Computed values

## ordered KInI0.5Cl0.5Br [P4mm]
GGA-PBE results
average electron effective mass: 0.61 m0

## ordered PbZr0.5Ti0.5O3 [Amm2]
revTPSS results
average electron effective mass: 0.30 m0

## SnZnO2 [P4mm]
PBE+D3(BJ) results
remark: doubtful
average electron effective mass: 0.32 m0

## Na2ZnPbO4 [C2221]
GGA-PBEsol results
average electron effective mass: 0.28 m0

## niobium pentoxide (Nb2O5) [Pbam], +0.5% uniaxial strain along [010]
revTPSS results
average electron effective mass: 1.02 m0
experiment: unstrained Nb2O5 (phase not stated): electron mass = 3 m_e (density-of-states)

## Ba3ZrTi2O9 [Amm2]
WC results
average electron effective mass: 0.79 m0

## ordered KTa0.5Nb0.5O3 [Amm2]
GGA-PBEsol results
average electron effective mass: 0.45 m0

## Cd7S3Se2Te2 [Imm2]
GGA-PBE results
average electron effective mass: 0.07 m0